First-principles data

| Compound | Symmetry | Theory | Lowest Γ-point phonon frequency excluding acoustic modes (imaginary reported as negative) [cm⁻¹] |
|---|---|---|---|
| MgIn2SiSn2 | No. 72 | PBEsol | 14.20 |
| Mn2CoGe | P4/mmm | rVV10 | 181.8 |
| In5Ga2N7 | No. 160 | PBEsol | 41.06 |
| ordered RuAs1.5P0.5 | No. 6 | PBEsol | 131.7 |